MgNbPt2(110) surface (P4/mmm) (4.0-Å-thick slab) was studied in MS-PBEl, where its workfunction equals 4.25 eV.